r²SCAN predicts that ZrTi2N in Cmmm has a bulk modulus of 148 GPa.
r2SCAN+rVV10 predicts that Y6BiAs2Te3 in C2/m has a bulk modulus of 69 GPa.
r²SCAN predicts that Y3Ag3Zn8 intermetallic in #71 has a bulk modulus of 87 GPa.
r²SCAN gives Ba2InSn3 intermetallic in #8 a bulk modulus of 36 GPa.
r²SCAN predicts that lanthanum aluminum oxide (La2Al4O9) in #55 has a bulk modulus of 136 GPa.
r²SCAN predicts that ScNiSn intermetallic in #189 has a bulk modulus of 115 GPa.
r²SCAN predicts that SrY2AgAu2In3 in Amm2 has a bulk modulus of 72 GPa.
r²SCAN predicts that VRh4Zn3 in Pmmm has a bulk modulus of 203 GPa.